rev-vdW-DF2 gives the band of the twist of SiH2 bonded to two Si (one mode per cell) at the reacting site before the step H* + H* → H2(g) (with one atom from each of two neighbouring top atoms that aren't dimerised (SiH-H and GeH-H); each site atom also has an outer H) on H-covered Si(001)-2×1 (2.4 nm² cell) (remark: not checked against measurements) an out-of-plane IR intensity per cell of 0.0 km/mol.